DFT results

* Y3Ga5 (Pnma), (100) surface, ending in Ga over Ga and 2 Y: r²SCAN surface energy 1.22 J/m2